Computed values

Zr5Al3C (zirconium aluminum carbide) (space group P63/mcm), r2SCAN-optimized geometry by r2SCAN + Boltzmann transport with a constant mean free path (remark: not checked against measurements) => transverse ordinary magnetoresistance Δρ/ρ0 (three-axis mean, B × mean free path = 100 T·nm) 3.2 %, transverse ordinary magnetoresistance Δρ/ρ0 (three-axis mean, B × mean free path = 1000 T·nm) 67 %, orbital contribution to the longitudinal magnetoresistance at Bλ = 100 T nm, averaged over x, y and z 2.0 %, orbital contribution to the longitudinal magnetoresistance at Bλ = 1000 T nm, averaged over x, y and z 34 %
Y2ReC2 (yttrium rhenium carbide) (space group Pnma), DFT-r2SCAN optimised structure, b0 < a0 < c0 by HSE06 + Boltzmann transport with a constant mean free path (remark: not checked against measurements) => transverse ordinary magnetoresistance Δρ/ρ0 (three-axis mean, B × mean free path = 100 T·nm) 1.5 %, transverse ordinary magnetoresistance Δρ/ρ0 (three-axis mean, B × mean free path = 1000 T·nm) 34 %, orbital contribution to the longitudinal magnetoresistance at Bλ = 100 T nm, averaged over x, y and z 0.67 %, orbital contribution to the longitudinal magnetoresistance at Bλ = 1000 T nm, averaged over x, y and z 15 %